{"formula": "the gas-phase protolysis Sc(Me-amd)3 + H2O2 → Sc(Me-amd)2(OOH) + HMe-amd", "case": "HMe-amd: N,N'-dimethylacetamidine, Me-amd: N,N'-dimethylacetamidinate", "xc": "ωB97X-D3(BJ)", "Sc-N distance (reacting bond in the first reactant) [Å]": 2.18, "Sc-N Mayer bond order (reacting bond in the first reactant)": 0.99, "Hirshfeld charge on the Sc in the first reactant [e]": 0.50, "H-O distance (reacting bond in the second reactant) [Å]": 0.97, "H-O Mayer bond order (reacting bond in the second reactant)": 0.98}